Calculated properties

When a single Mg-for-Si substitution 2.5 Å under the mixed Ni–Si termination of NiSi(111) (b < a < c setting) is calculated with rev-vdW-DF2, the height of the magnesium atom over the uppermost atoms of the pristine surface is -2.26 Å, the Mg displacement from the ideal lattice site is 0.26 Å, the closest magnesium–nickel contact distance is 2.42 Å, the closest magnesium–silicon contact distance is 2.75 Å, the Bader charge on Mg is 1.49 e and the maximum atomic displacement d_max in the host is 0.43 Å. We ran ωB97M-V with measured sublimation enthalpies and rev-vdW-DF2's formation energy of the solid on the net deposition reaction Mo(PF3)6 (g) + 2 SiH2I2 (g) -> MoSi2 (s) + 6 PF3 (g) + 4 HI (g) (remark: this method missed its lab check) and found that its reaction enthalpy at 298 K is 3.04 eV.